Computed values

crystal & case & functional & remark & reaction energy for chemisorption from the gas, with reaction at the surface (negative = exothermic) [eV] \\
\hline
HCl precursor or reactant on an unpassivated β-Si3N4(10-10) surface & coverage 0.76 per nm², reacted: split into Cl (on Si) and H (on N), 1 Cl-H bond opened & rev-vdW-DF2//r2SCAN+rVV10 & not checked against measurements; other products may be lower & -3.98 \\
HCl on unpassivated, bare Pt(111) & coverage 0.94 per nm², reacted: split into Cl (on Pt) and H (on Pt), 1 Cl-H bond opened & RPBE & the same calculation in r2SCAN+rVV10 missed its lab check; other products may be lower & -0.42 \\
SiMe2(NMe2)2 adsorbed on hydroxylated anatase TiO2(001), with 4.7 terminal OH per nm² & coverage 0.78 per nm², reacted: SiC6H19N2 (with H from the surface, unbound) & HSE06-D3//r2SCAN+rVV10 & not checked against measurements; the real surface's reconstruction is left out; other products may be lower & -1.48 \\
AlMe2Cl adsorbed on GaN(10-10), with one F on each top Ga and one H on each top N & coverage 1.01 per nm², reacted: split into AlCH3FCl (with F from the surface, on F) and CH3 (on Ga), 1 Al-C bond opened & RPBE-D3//r2SCAN+rVV10 & not checked against measurements; counts from the monomer, though the vapour can be largely dimers; other products may be lower & -2.25 \\
C2H2 adsorbed on amorphous SiO2 with 4.1 OH per nm² & coverage 0.69 per nm², reacted: 1 of its C on 1 O, 1 of its C on 1 Si, inserted into a surface bond, and in the surface 1 Si-O bond opened & rev-vdW-DF2//r2SCAN+rVV10 & the same calculation in r2SCAN+rVV10 missed its lab check; one small patch, and a learned potential made the glass; the surface is metastable, as it has a lower form; other products may be lower & -1.31 \\
hexafluoroacetylacetone (enol) adsorbed on Si0.5Ge0.5(100)-(2×1), with one H on each dimer atom & coverage 0.82 per nm², reacted: C5H3O2F6 (with H from the surface, on Si) & r2SCAN+rVV10 & not checked against measurements; one random arrangement of the alloy; other products may be lower & -1.69 \\
COS adsorbed on bare Ru(0001) & coverage 0.99 per nm², reacted: split into CO (on Ru) and S (on Ru), 1 S-C bond opened & vdW-DF2 & the same calculation in r2SCAN+rVV10 missed its lab check; other products may be lower & -3.30 \\
WF6 adsorbed on the clean m-HfO2(-111) surface & coverage 0.76 per nm², reacted: split into WF5 (on Hf and O) and F (on Hf), 1 W-F bond opened & HSE06-D3//r2SCAN+rVV10 & not checked against measurements; other products may be lower & -2.96 \\
imidazole adsorbed on Mo(110), with half a layer of O in threefold hollows (2×1) & coverage 0.89 per nm², reacted: split into C3H3N2 (on Mo) and H (on Mo), 1 C-H bond opened & vdW-DF2 & not checked against measurements; other products may be lower & -1.12 \\
MoCl5 on unpassivated, bare W(110) & coverage 0.88 per nm², reacted: split into MoCl2 (on W) and 3 × Cl (on W), 3 Mo-Cl bonds opened & rev-vdW-DF2 & the same calculation in r2SCAN+rVV10 missed its lab check; other products may be lower & -8.49 \\
HBr on the bare (001) surface of TiSi2 in the C54 structure & coverage 0.64 per nm², reacted: split into Br (on Ti) and H (on Si and Ti), 1 Br-H bond opened & rev-vdW-DF2 & not checked against measurements; the thin slab distorts; the surface is metastable, as it has a lower form; other products may be lower & -2.34 \\
HBr precursor or reactant on an unpassivated β-Mo2N(001) surface & coverage 0.69 per nm², reacted: split into Br (on Mo) and H (on Mo), 1 Br-H bond opened & RPBE & the same calculation in r2SCAN+rVV10 missed its lab check; the surface is metastable, as it has a lower form; other products may be lower & -2.12 \\
CF2 on the clean Ta-terminated (0001) surface of θ-TaN & coverage 1.12 per nm², reacted: split into CF (on Ta) and F (on Ta), 1 C-F bond opened & r2SCAN+rVV10 & this method missed its lab check; the surface is metastable, as it has a lower form; other products may be lower & -6.57 \\
adsorption system of HF on hydroxylated ZrO2(-111) (monoclinic phase), 4.5 bridging OH nm^-2 & coverage 0.75 per nm², reacted: split into F (on Zr) and H (on O), 1 F-H bond opened & rev-vdW-DF2//r2SCAN+rVV10 & not checked against measurements; other products may be lower & -1.61 \\
AlMe2Cl adsorbed on bare amorphous Al2O3 & coverage 0.90 per nm², reacted: split into AlC2H6 (on Al and O) and Cl (on Al), 1 Al-Cl bond opened & HSE06-D3//r2SCAN+rVV10 & not checked against measurements; one small patch, and a learned potential made the glass; counts from the monomer, though the vapour can be largely dimers; other products may be lower & -3.37 \\
MoOCl4 adsorbed on Si(100)-(2×1), with one H on each dimer atom & coverage 0.85 per nm², reacted: split into MoCl4 (on H) and O (on Si), 1 Mo-O bond opened & ωB97M-V//r2SCAN+rVV10 & not checked against measurements; other products may be lower & -3.07 \\